We ran HSE06 on TaMnFeSn in F-43m, #216 and found that its lowest q = 0 optical phonon frequency ν_opt (minus sign if imaginary) is 166.4 1/cm.

We ran HSE06 on Mn2N in P63/mmc (+3.6% biaxial strain in the (0001) plane) and found that its lowest q = 0 optical phonon frequency ν_opt (minus sign if imaginary) is 161.7 1/cm.

We ran PBEsol+SOC on AgMnAlTe3 in Cm, #8 (remark: not the ground state; doubtful: the gap is so narrow that the bands may be inverted) and found that its orientationally averaged effective hole mass (harmonic average) is 0.192 m0.

We ran PBEsol on Y2Au2Ga in Cmmm, #65 and found that its lowest q = 0 optical phonon frequency ν_opt (minus sign if imaginary) is 64.23 1/cm.

When Sn2O3 (tin sesquioxide) in P21/c, #14 is calculated with HISS, the calculated band gap is 2.5 eV.

When HfSSe in P-3m1 is calculated with vdW-DF3-opt2, the average volume per atom is 23 Å^3/atom.

When Ge4AsP3 in I4mm, #107 (at 3 GPa) is calculated with MACE-MPA-0 (machine-learned potential) (remark: without LO-TO splitting), the top zone-centre optical mode is 305 1/cm.

We ran vdW-DF3-opt1 on ScAgNiSn in F-43m and found that its calculated band gap is 0.0 eV.

We ran HSE06 on ScRuCo2C in P4/mmm (+2% biaxial strain in the (001) plane) and found that its N(E) within ~0.2 eV of E_F is 0.287 states/eV per atom, its spin polarization near E_F is 34.54 % and its largest on-site spin moment is 1.802 Bohr magnetons.

We ran PET-OMAD-S (machine-learned potential) on chalcopyrite CuGaSe2 in I-42d (at 2 GPa) and found that its elastic stiffness constant C44 is 38.47 GPa, its Poisson's ratio from the Hill-averaged bulk and shear moduli is 0.343, its longitudinal sound velocity v_l (polycrystalline) is 4.422 km s⁻¹, its transverse sound velocity v_t of the polycrystalline aggregate is 2.163 km s⁻¹ and its Debye characteristic temperature from elastic data is 262.6 K. Experiment gives CuGaSe2 (chalcopyrite, I-42d) at ambient pressure a Debye temperature of 280 K.

We ran LDA+U on Ba2CuS3 in Immm and found that its N(E) within ~0.2 eV of E_F is 0.128 states/eV per atom.

We ran PBEsol on MgCdSSe in R3m, #160 (-1.5% biaxial strain in the (0001) plane) and found that its elastic strain energy is 3.537 meV atom⁻¹ and its mean in-plane normal stress in the tension-positive convention is -1.408 GPa.

When TiZrS2Se2 in P-3m1, #164 (at 6 GPa) is calculated with r2SCAN+D3(BJ), the N(E) within ~0.2 eV of E_F is 0.149 states/eV per atom.

When Zn5InGe in P4/mmm, #123 (on the lattice of Au5InGe) is calculated with r2SCAN, the average distance from each atom to its closest neighbor is 2.739 Å and the mean first-shell distance at the Zn site is 2.966 Å.

We ran r2SCAN on Hf2CrN in R-3m, #166 and found that its average volume per atom is 16 Å^3/atom.

We ran GW (G₀W₀@PBE) on InAlN2 in P-4m2, #115 and found that its calculated lowest direct band-gap energy E_dir is 2.095 eV. In experiments on Al0.5In0.5N (alloy, wurtzite, P63mc), the optical gap is 2.56 eV (film, sputtered on sapphire, degenerate n-type 10^20-10^21 cm-3, Burstein-Moss shifted).